{"compound": "cubic Mg₂Sn", "method": "PBE0", "lattice constant a [Å]": 6.761, "experimental value": "a = 6.763 Å (fluorite type)"}
{"compound": "CeIr2", "space_group": "Fd-3m", "method": "SCAN", "lattice constant a [Å]": 7.528, "experimental value": "a = 7.571 Å (C15 Cu2Mg type)"}